First-principles data

1. 4H-silicon carbide, Cl-on-C substitution complexed with a vanadium-on-Si substitution, 4H polytype, charge +1, spin 3/2, on the quasi-cubic site of C and the quasi-cubic site of Si, about Cs symmetry, nucleus: Si with 3 C at 1.83 to 1.84 Å, 1 Cl at 2.55 Å and 2 Si at 2.61 to 2.63 Å, 4.05 Å from the atom with the most spin: hybrid DFT (HSE06) (remark: the isotropic part lacks core polarization) eigenvalue of A(²⁹Si) closest to zero -24.4 MHz, median-magnitude eigenvalue of A(²⁹Si) -24.6 MHz, ²⁹Si HF tensor principal value Aii (largest in magnitude) -76.7 MHz